{"formula": "Pt2Nb", "sg": "Immm, No. 71", "case": "+3% [010] uniaxial strain, lateral dimensions fixed", "xc": "DFT-HSE06", "wavenumber of the lowest-lying optical phonon at the Brillouin zone centre (negative if imaginary) [cm-1]": 96.96}